According to PBEsol, TiVCSi [P-3m1] has a formation energy of -0.77 eV per atom.